Calculated properties

Crystal; Symmetry; Method; CBM effective mass [mₑ]
NaMgBO3; C2/c; DFT (r2SCAN); 0.48
EuAlH5; P2_12_12_1; DFT (r2SCAN); 0.65
Rb2CoMnBr6; P-1; r2SCAN+U+rVV10; 1.60
C6H7NO6S2; P-1; r2SCAN+rVV10; 5.20
C9H12BIO5; P-1; r2SCAN+rVV10; 17.00
Ag3TeI; R3; r2SCAN+rVV10; 0.30
FrK4H5; C2/m; r2SCAN+rVV10; 0.59
ZnP4; P21/c; DFT (r2SCAN); 0.43
ordered AgAlTe1.5Se0.5; C2; r2SCAN+rVV10; 0.16
LiMn3CrO8; R3m; r2SCAN+U; 1.20
ordered WTe0.5Se1.5; P-6m2; r2SCAN+rVV10; 0.50
Rb3Li2PbCl9; P-3m1; r2SCAN+rVV10; 0.54
Ca2YTaN4; P2/m; DFT (r2SCAN); 0.30
ordered Mg0.5Hg0.5Te; Pmn2_1; r2SCAN+rVV10; 0.12
SrVTeO6; P-31c; DFT (r2SCAN); 20.00
AgGaCr2O8·2H2O; P-1; DFT (r2SCAN); 4.00